DFT results

We ran DFT-r2SCAN on triclinic CaSiAs2S6 in P1 and found that its formation energy from the elements is -0.71 eV atom⁻¹.
We ran DFT-r2SCAN on cubic magnesium palladium telluride MgPdTe in F-43m and found that its formation energy from the elements is -0.74 eV atom⁻¹.
When orthorhombic zinc zirconium sulfide Zn3ZrS5 in Pnma is calculated with r²SCAN+rVV10, the formation energy from the elements is -1.23 eV atom⁻¹.
When monoclinic mercury manganese fluoride Hg2MnF6 in C2/c is calculated with r²SCAN+U+rVV10, the formation energy from the elements is -2.06 eV atom⁻¹.
When monoclinic molybdenum nickel silicide MoNi2Si2 in C2/c is calculated with DFT-r2SCAN, the formation energy from the elements is -0.39 eV atom⁻¹.
When RhVO4 in Cmcm is calculated with DFT-r2SCAN, the formation energy from the elements is -1.86 eV atom⁻¹.
We ran DFT-r2SCAN on hexagonal barium hafnium selenide Ba3HfSe5 in P6_3/mcm and found that its formation energy from the elements is -2.00 eV atom⁻¹.
When triclinic potassium gadolinium yttrium chloride K2Gd3YCl8 in P-1 is calculated with DFT-r2SCAN, the formation energy from the elements is -2.17 eV atom⁻¹.